Q: What does r2SCAN+rVV10 give for the reaction PH3(g) → PH2* + H* (dissociative adsorption; PH2 goes to the Ge atom and H to the Sn atom) at neighbouring atoms of two dimers in one row (bare Ge and bare Sn) on clean Ge(001)-(2×1) (in-plane supercell area 2.56 nm²)?
A: The length of the new P-Ge bond in the product is 2.35 Å and the length of the new H-Sn bond in the product is 1.72 Å.

Q: What does r2SCAN+rVV10 give for the reaction PH3(g) → PH2* + H* (dissociative adsorption) at the two atoms of one dimer (bare Ge and bare Ge) on bare (2×1) surface of three epitaxial Ge layers on Si(001) (in-plane supercell area 2.36 nm²)?
A: The length of the new P-Ge bond in the product is 2.33 Å and the length of the new H-Ge bond in the product is 1.54 Å.